First-principles data

HSE06 ΔSCF on r2SCAN+rVV10 geometries predicts that an N atom (in H6NSi2; bonded to 2 Si, and to Si of the surface) of reacted trisilylamine (split into H6NSi2 (on Si) and SiH3 (on O)) on dehydrated a-SiO2 (strained, exposed Si sites, 1.4 free OH nm⁻²) (coverage 0.69 × 10¹⁴ cm⁻²) (remark: not checked against measurements; one small patch, and a learned potential made the glass; the surface is metastable, as it has a lower form; other products may be lower) has a ΔEB(N 1s) relative to N bound to 3 Si in SiH3(NSi2H6)(g) of -0.24 eV.